Computed values

At the r²SCAN+rVV10 level, NH2 adsorbed on the α-cristobalite SiO2 (101) surface (4.9 single silanols nm⁻²) (molecularly adsorbed at 0.61 per nm²) (remark: this method missed its lab check) shows an adsorption energy, negative when adsorption is favourable of -0.59 eV.

According to a mean-field microkinetic model on r²SCAN+rVV10//rev-vdW-DF2 (worse than guessing on published processes), thermal ALD, film: NiAl, starting surface: NiAl(110), mixed Al/Ni termination, pulse sequence: NiCl2, Al(CH3)2Cl, H2 (doses: 10 Pa for 2 s then 100 Pa for 10 s then 100 Pa for 10 s, with 5 s purges) (remark: this model missed its lab check; growth from the precursor alone may be false; self-limited growth; the amount may depend on the film's assumed reach) has a net Al gain per ALD cycle at a substrate temperature of 300 °C of 5.0 atoms/nm² and a net Ni gain per ALD cycle at a substrate temperature of 300 °C of 6.5 atoms/nm².

According to rev-vdW-DF2//r²SCAN+rVV10, tricarbonyl(trimethylenemethane)ruthenium adsorbed on a full inhibitor layer of ethanethiol (bound by EtSH → C2H5S* + ½ H2; 6.3 per nm²) on clean Ru(0001) surface (1.57 nm² surface unit cell) (remark: not checked against measurements) has a molecular ΔE_ads (negative for binding) of -0.28 eV.

At the r²SCAN+rVV10 level, the reaction MoOCl4 → MoOCl3* + Cl* on bare (100) face of TiN (1.16 nm² surface unit cell) (remark: this method missed its lab check on barriers; other bonds change too) shows a ΔE‡ relative to the separated reactants of -5.46 eV.

At the rev-vdW-DF2 level, Ir(cyclo[C(CHCH3)CHCHCHCH])(CO)2/Ir(111) shows a Bader charge on the adsorbate (net) of -0.23 e, a work-function difference between the surface with and without the adsorbate, one adsorbate per 1.61 nm² of -0.62 eV and an upper end of the adsorbate's harmonic vibrational spectrum of 3070 cm-1.

At the RPBE//rev-vdW-DF2 level, the reaction Ir(EtCp)(cod)* → Ir(cod)* + (EtCp)* on Al/Ir-terminated IrAl(110) (cod: 1,5-cyclooctadiene) (remark: this method puts whole depositions too far uphill) shows a ΔE of reaction with adsorbates at infinite separation of -1.32 eV.

At the r²SCAN on HSE06 geometries level, substitutional chlorine on the carbon site in 4H-SiC in #186 (4H polytype, charge +2, spin 1/2, on the hexagonal site of C, about Cs symmetry, nucleus: C with 4 Si at 1.88 to 1.89 Å, 4.38 Å from the atom with the most spin, mean of 3 alike) shows a net spin within the atom's Voronoi cell of 0.014 electrons.

According to transition-state theory on optB88-vdW//r²SCAN+rVV10, the reaction Mo(MeCp)(CO)2(NO) → Mo(MeCp)(CO)(NO)* + CO (Mo(MeCp)(CO)2(NO) = dicarbonyl(methylcyclopentadienyl)(nitrosyl)molybdenum) on Si(100)-2×1:H, with a single H on every dimer atom (A = 1.18 nm², P = 10 Pa) (remark: r2SCAN+rVV10 missed its lab check on sticking probabilities) has a log10(net TOF / s⁻¹) at 150 °C, without competing reactions of -11.2, a log10(net TOF / s⁻¹) at 250 °C, without competing reactions of -9.3, a log10(net TOF / s⁻¹) at 350 °C, without competing reactions of -8.0 and a log10(net TOF / s⁻¹) at 450 °C, without competing reactions of -7.0.

According to r²SCAN+rVV10, Al(100) slab, initially bare, with O surface coverage of 0.8 atoms per square nanometre (surface unit cell of 1.27 nm²) (remark: a rebuilt layer, which a real surface needn't reach; from a provisional projection) has an average O–Al ICOHP of added O bonded to 3 Al of -4.96 eV and a mean BO(O–Al) by ICOBI, added O bonded to 3 Al of 0.51.

According to RPBE, a missing aluminum atom in orthorhombic Cu3Al in #59 (with lattice parameters ordered a < b) (remark: not checked against measurements; its lowest form is Cu vacancy plus Cu on Al's site) has an association energy (energy cost of separating the pair) for Cu vacancy and Cu on Al's site of 0.01 eV.

At the HSE06 ΔSCF on r²SCAN+rVV10 geometries level, a surface Zn atom (bonded to 3 O, and to N of the adsorbate; 1.5 Å below the adsorbate-free surface's top heavy atom) beside intact adsorbed SiMe3(NMe2) on bare a-InGaZnO4 (surface coverage 0.86 nm⁻²) (remark: its lab check passed, but had no case like this; one small patch, and a learned potential made the glass) shows a Zn 2p3/2 binding energy shift relative to the substrate peak of 0.18 eV.

At the hybrid DFT (HSE06) level, Ag on Hf's site in monoclinic HfO2 in P21/c (net spin 1 μB at charge 0 and 0 μB at charge -1) (remark: one charge is never the lowest (negative U); from an extrapolated curve; such barriers missed their lab check, and real ones can be far lower) shows an electron capture barrier E_b (classical, CCD, initial charge state q = 0) of 2.09 eV and a Marcus barrier for electron capture in charge state 0 of 1.98 eV.